First-principles data

formula & symmetry & functional & remark & net moment [μB per atom] \\
\hline
Bi$_{3}$Eu & Pm$\bar{3}$m & r2SCAN meta-GGA & - & 0.00 \\
K2PdBr5 & P4/mcc & r2SCAN+rVV10 & - & 0.00 \\
Sr3AsCl3 & Pm-3m & r2SCAN meta-GGA & - & 0.00 \\
Fe$_{2}$Ba$_{3}$O$_{5}$Te & P4/mmm & r2SCAN meta-GGA & - & 0.00 \\
CdNaF$_{3}$ & R3c & r2SCAN meta-GGA & - & 0.00 \\
W7Os3B2C6 & P3m1 & r2SCAN meta-GGA & - & 0.00 \\
CeNa$_{6}$O$_{5}$ & I4mm & r2SCAN+rVV10 & - & 0.00 \\
MnLiS$_{2}$ & Pnnm & r2SCAN+rVV10 & - & 0.00 \\
FeZrP & Pnma & GGA-PBE & - & 0.00 \\
WNbCr$_{2}$O$_{8}$ & Cmmm & r2SCAN meta-GGA & the magnetic order is undecided & 0.00 \\
ThGeS3 & Pnma & r2SCAN+rVV10 & - & 0.00 \\
MoCl4 & C2/m & r2SCAN+rVV10 & - & 0.20 \\
Tl$_{2}$SrSe$_{2}$O$_{8}$ & R$\bar{3}$m & r2SCAN meta-GGA & - & 0.00 \\
Tc$_{2}$MnO$_{8}$ & C2/c & r2SCAN meta-GGA & - & 0.00 \\
AlGaSiO$_{4}$ & P6$_{3}$ & r2SCAN meta-GGA & - & 0.00 \\
Tl$_{4}$LiCl$_{5}$ & P4/m & r2SCAN meta-GGA & - & 0.00 \\
Li2RuCuAs2 & P4/nmm & r2SCAN+rVV10 & - & 0.00 \\
cesium niobate & C2/m & r2SCAN meta-GGA & - & 0.00 \\
Mn$_{2}$LiNS & P4/mmm & r2SCAN meta-GGA & - & 0.00 \\
FeGd$_{6}$Te$_{2}$ & P$\bar{6}$2m & r2SCAN meta-GGA & - & 5.05 \\
CuSr$_{2}$BS$_{4}$ & Fddd & GGA-PBE & - & 0.00 \\
iron oxyfluoride & Pmn2$_{1}$ & GGA-PBE & - & 1.67 \\
Nb$_{2}$Na$_{5}$KO$_{8}$ & P1 & r2SCAN meta-GGA & - & 0.00 \\
NiZrB$_{4}$ & Cmmm & r2SCAN meta-GGA & - & 0.00 \\